| compound | case | theory | remark | zinc-67 quadrupolar coupling C_Q [MHz] |
|---|---|---|---|---|
| amorphous phase of InGaZnO4 (270 K/ps quench) | Zn atom (bonded to 5 O; 3.17 Å from the defect) at an O vacancy (charge +2; the missing O was bonded to 1 In, 1 Ga and 2 Zn; nearest metals In at 2.4 Å, Zn at 2.4 Å, Ga at 2.6 Å, Zn at 3.0 Å and Zn at 3.2 Å) | LAK on r2SCAN geometries | such values missed their lab check; a learned potential made the glass | -24.0 |